Calculated properties

trigonal strontium digermanide by LDA -> E_f -0.58 eV atom⁻¹